Simulation summary

Q: What does r²SCAN give for lithium sulfocyanate (LiSCN) [No. 62]?
A: The effective mass of electrons is 2.00 m_e.

Q: What does r²SCAN give for MnAu12Al6 [No. 148]?
A: The DOS at the Fermi level is 0.31 per eV per atom.

Task: estimate the r²SCAN result for EuPb3 [No. 221].
Answer: free-carrier plasma frequency 3.65 eV, rms Fermi velocity ⟨v_F²⟩^(1/2) 7.32 ×10⁵ m/s and interconnect figure of merit ρλ 29.2 ×10⁻¹⁶ Ω m²

Task: estimate the r2SCAN+U+rVV10 shifted to the HSE06 gap result for Mg2MnI6 [No. 162].
Answer: refractive index in the long-wavelength limit 2.09, electronic dielectric constant 4.35, index of refraction at 589 nm 2.15, birefringence in the long-wavelength limit 0.040, 589 nm birefringence 0.047 and Abbe number (νd) 22

Task: estimate the r²SCAN result for Ti4Nb3In [No. 123].
Answer: DOS at the Fermi level 1.04 per eV per atom

Task: estimate the HSE result for Ag3BiO3 [No. 80].
Answer: computed Eg^dir 2.66 eV, computed band gap with SOC 2.54 eV and computed lowest direct bandgap including spin-orbit interaction 2.59 eV

Q: What does r2SCAN shifted to the HSE06 gap + SOC give for W2SeS3 [Pm]?
A: The computed optical absorption onset relative to Eg is 0.54 eV, the absorption threshold for vertical transitions at α = 10 μm⁻¹ is 2.42 eV, the α_dir(589 nm) is 6.3 per μm and the maximum theoretical PV efficiency for a 0.5-micrometer-thick absorber (direct absorption only) is 16.5 %.

Task: estimate the r²SCAN result for La3Ru2Si4 [No. 12].
Answer: elastic tensor component C11 138 GPa, elastic tensor component C12 82.5 GPa, elastic tensor component C13 58.8 GPa, elastic tensor component C22 136 GPa, elastic tensor component C23 57.6 GPa and elastic tensor component C33 194 GPa